DFT (LDA) gives a two-dimensional crystal of Mo4SSeTe6 (remark: doubtful) a work function φ of 4.97 eV. DFT (LDA) gives a two-dimensional crystal of TiSeTe (remark: doubtful) a work function φ of 5.03 eV. DFT-PBE predicts that a two-dimensional crystal of WTe2 has a work function φ of 4.39 eV. DFT (r2SCAN) gives a two-dimensional crystal of NbSSe (uniaxial strain of +1.5% in the sheet plane, transverse to the shortest primitive vector) (remark: doubtful) a work function φ of 5.77 eV. optB88-vdW predicts that a two-dimensional crystal of MoReS4 (strained +1.6% along both in-plane axes) has a work function φ of 4.70 eV. optB88-vdW gives a two-dimensional crystal of VSe2 (uniaxial ε = +0.5% along the shortest lattice translation) (remark: not the ground state) a work function φ of 5.22 eV. revPBE+SOC predicts that a two-dimensional crystal of ReSTe (remark: doubtful) has a work function φ of 4.61 eV. DFT (r2SCAN) predicts that a sheet of Hf3S2Se2Te2 (-1% biaxial strain in its plane) has a work function φ of 4.87 eV. DFT (r2SCAN) predicts that a two-dimensional crystal of Ta3CrSe8 has a work function φ of 4.80 eV. DFT (LDA) predicts that a sheet of VS2 (+0.75% uniaxial strain along a shortest lattice vector) (remark: doubtful) has a work function φ of 6.24 eV. DFT (r2SCAN) predicts that a two-dimensional crystal of CrSe2 has a work function φ of 6.06 eV. DFT (r2SCAN) predicts that a sheet of Ca2CuO2Br2 (+1.6% biaxial strain in its plane) has a work function φ of 5.66 eV. DFT-PBEsol predicts that a two-dimensional crystal of MoTiS4 has a work function φ of 6.14 eV. r2SCAN+rVV10 predicts that a two-dimensional crystal of ordered W0.5Mo0.5Te2 has a work function φ of 4.70 eV. hybrid DFT (HSE06) gives a two-dimensional crystal of PtSTe (remark: doubtful: this k-mesh is coarse for a metal) a work function φ of 4.07 eV. DFT-PBEsol gives a two-dimensional crystal of NbMoSe4 a work function φ of 5.53 eV. DFT-PBE predicts that a sheet of CoPS3 has a work function φ of 4.71 eV. DFT (r2SCAN) gives a two-dimensional crystal of NbSnS4 a work function φ of 5.63 eV. hybrid DFT (HSE06) predicts that a sheet of FeI2 (+1% biaxial strain in its plane) (remark: not the ground state; doubtful: this k-mesh is coarse for a metal) has a work function φ of 5.27 eV. DFT-PBEsol predicts that a two-dimensional crystal of Zr2VWTe8 (remark: not the ground state) has a work function φ of 4.66 eV. PW91 predicts that a sheet of CrNbSe4 (-1.2% biaxial strain in its plane) (remark: doubtful: the cell's symmetry or starting geometry may have kept it from a lower structure) has a work function φ of 5.22 eV. DFT-PBEsol predicts that a two-dimensional crystal of ordered TiS1.5Se0.5 (remark: doubtful) has a work function φ of 5.56 eV. DFT-PBEsol gives a two-dimensional crystal of FeSe (remark: doubtful) a work function φ of 4.41 eV. DFT (r2SCAN) gives a two-dimensional crystal of MoTe2 a work function φ of 4.64 eV.